{"formula": "Ba3SrNi2P2O12", "sg": "P-4m2", "xc": "DFT (PBEsol)", "ΔEf [eV atom⁻¹]": -2.01}
{"formula": "LiNbOsSn", "sg": "F-43m", "xc": "r2SCAN meta-GGA", "ΔEf [eV atom⁻¹]": -0.36}
{"formula": "In3Al4As6Sb", "sg": "Imm2", "xc": "r2SCAN meta-GGA", "ΔEf [eV atom⁻¹]": -0.46}
{"formula": "LiYbTe2", "sg": "Imma", "xc": "PET-OMat-S (machine-learned potential)", "ΔEf [eV atom⁻¹]": -1.23}
{"formula": "Cs2RhCl2Br4", "sg": "I4/mmm", "xc": "r2SCAN meta-GGA", "ΔEf [eV atom⁻¹]": -1.37}
{"formula": "Ti3VC2P2", "sg": "P-6m2", "case": "P-6m2 order with 15% unlike pairs", "xc": "r2SCAN meta-GGA", "ΔEf [eV atom⁻¹]": -1.08}
{"formula": "W2VTe4Se2", "sg": "P3m1", "xc": "SevenNet-0 (machine-learned potential)", "remark": "doubtful: it includes the strain energy of another functional's geometry", "ΔEf [eV atom⁻¹]": -0.32}
{"formula": "NbZrSTe3", "sg": "P3m1", "xc": "RPA@r²SCAN", "ΔEf [eV atom⁻¹]": -0.85}
{"formula": "HfCdGa2", "sg": "P4/mmm", "xc": "DFT (PBEsol)", "ΔEf [eV atom⁻¹]": -0.33}
{"formula": "Hf3SnS5Se3", "sg": "P3m1", "xc": "PET-OMAD-S+D3(BJ) (machine-learned potential)", "ΔEf [eV atom⁻¹]": -1.31}
{"formula": "LaLuTa2N4O2", "sg": "Fmm2", "xc": "WC", "remark": "doubtful: it includes the strain energy of another functional's geometry", "ΔEf [eV atom⁻¹]": -1.95}
{"formula": "Ag2HgSiSe3Te", "sg": "Cm", "xc": "DFT (PBEsol)", "ΔEf [eV atom⁻¹]": -0.18}